{"compound": "VNiRuGe", "space_group": "I-4m2", "method": "DFT-r2SCAN", "unscreened plasma frequency [eV]": 2.26, "vF,rms [×10⁵ m/s]": 3.06, "electrical resistivity times electron MFP [×10⁻¹⁶ Ω m²]": 32.3, "lowest free-carrier plasma energy [eV]": 2.07, "max. plasma freq. [eV]": 2.35, "figure of merit ρλ along the optimal transport axis [×10⁻¹⁶ Ω m²]": 29.2}
{"compound": "RbKGa2F8", "space_group": "#82", "method": "DFT-r2SCAN", "VB1–VB2 splitting [eV]": 0.00}
{"compound": "C6H8AgBF4N4", "space_group": "#2", "method": "r²SCAN+rVV10", "mean Bader charge on silver atoms [e]": 0.63, "mean Bader charge on boron atoms [e]": 2.52, "mean Bader charge on carbon atoms [e]": 0.30, "mean Bader charge on nitrogen atoms [e]": -0.81, "mean Bader charge on hydrogen atoms [e]": 0.22, "mean Bader charge on fluorine atoms [e]": -0.87}
{"compound": "Cs3Ag2HgCl9", "space_group": "#164", "method": "r²SCAN+rVV10", "width of the photon-energy range with hyperbolic dispersion [eV]": 0.00, "mean ε2 over 800–2500 nm (interband only, no Drude term)": 4.6}